| compound | system | functional | remark | IR intensity per cell with the field normal to the surface [km/mol] |
|---|---|---|---|---|
| OH-terminated α-cristobalite SiO2(101) with 4.9 single Si-OH groups per nm² | band of the Hf-O stretch of O bonded to Hf and Mg (one mode per cell) at the reacting site after the step Mg-O-H* + Hf(NMe2)4 → Mg-O-Hf(NMe2)3* + HNMe2 (earlier: MgCp2 binds at O-H and loses Cp as CpH, then H2O replaces the grafted group's Cp with OH, releasing CpH), 1.6 nm² surface cell | GGA-PBEsol | not checked against measurements; the product may have lower forms | 290 |